DFT results

According to r2SCAN, the (011) facet of La2PdPt in Amm2, No. 38 (Pd-terminated, with La beneath) has a WF of 3.58 eV.
According to r2SCAN, the (101) surface of WMo in P4/nmm (ending in half a plane of Mo over WMo) has a mean in-plane tensile surface stress of 2.0 N/m.
According to r2SCAN+rVV10 with HSE06 band edges, an interstitial H atom in ordered Mg0.75Hg0.25Te in P-43m, No. 215 has a trap level Et − Ev (+/−) of 1.32 eV and a trap depth Ec − Et (+/−) of 0.67 eV.
According to r2SCAN+rVV10 with HSE06 band edges, Er on W's site in WMoS4 in P-6m2 (in the growth that favours it most) (remark: further charges may be stable) has a formation energy E_f of the defect with charge 0 for a Fermi level at the top of the valence band of 4.15 eV and a formation energy E_f of the defect with charge -1 for a Fermi level at the top of the valence band of 4.24 eV.